Computed values

Cu3AgZn2Sn2S8 (space group No. 1) by hybrid DFT (HSE06) → computed E_g 0.83 eV
VAlO3 (space group No. 11), (100)-oriented surface, thickness t = 19.6 Å by DFT-PBEsol (remark: not the ground state) → electron work function 4.60 eV